Calculated properties

Q: What does r2SCAN meta-GGA give for TaV2C (space group C2/m)?
A: The E_form is -0.34 eV atom⁻¹.

Q: What does rev-vdW-DF2 give for chalcopyrite-type CuPN2?
A: The E_form is -0.23 eV atom⁻¹.

Q: What does r2SCAN meta-GGA give for Ba8Sb10O27 (space group R3)?
A: The E_form is -2.08 eV atom⁻¹.

Q: What does HSE06 hybrid DFT give for La2SbS5 (space group Pbam)?
A: The E_form is -1.59 eV atom⁻¹.

Q: What does r2SCAN meta-GGA give for LiNiMnO4 (space group Imma)?
A: The E_form is -1.81 eV atom⁻¹.

Q: What does r2SCAN+U give for Li5Ni2O2F5 (space group I4/mmm)?
A: The E_form is -2.59 eV atom⁻¹.

Q: What does r2SCAN+rVV10 give for LaRhSi (space group P213)?
A: The E_form is -1.04 eV atom⁻¹.

Task: estimate the r2SCAN meta-GGA result for beta-barium tetraborate.
Answer: E_form -2.81 eV atom⁻¹